Simulation summary

substitutional Ta on the Ru site at the Σ5(310)[001] symmetric tilt grain boundary of CsCl-type RuAl, solute concentration per unit boundary area: 1.18 nm⁻² | r2SCAN (remark: not checked against measurements) | segregation energy at the most favorable site relative to the corresponding bulk RuAl site, negative if segregating: -1.32 eV